Calculated properties

short-circuited Mo(110)/wurtzite Al₀.₆₇Sc₀.₃₃N(0001)/Mo(110) capacitor, 8 cation planes thick, ordered alloy with zigzag chains of the rarer cation, bcc Mo strained to fit the film, abrupt single-domain model, with 1 N added for each outermost cation at its top interface, polarized toward the top interface, planes counted from the interface that the polarization points away from
functional: r2SCAN+rVV10
remark: not checked against measurements
mean Bader charge per cation in cation plane 7: 2.22 e
mean Bader charge per cation in cation plane 8: 2.23 e